Q: What does PBEsol+U+SOC give for Cu_Mg (site 2 of 2) in orthorhombic ordered Mg0.75Cd0.125Zn0.125O (#65) (1 in 12)?
A: The total spin magnetic moment of the cell is 0.995 Bohr magnetons, the largest local spin magnetic moment μ_spin is 0.676 Bohr magnetons and the maximum magnitude of the site-projected orbital moment is 0.003 Bohr magnetons.

Q: What does r2SCAN+rVV10 give for Lu substituting for Ba in Ba3NiO4 (R-3c) (1 in 12)?
A: The total spin magnetic moment of the cell is 7 Bohr magnetons and the largest local spin magnetic moment μ_spin is 1.393 Bohr magnetons.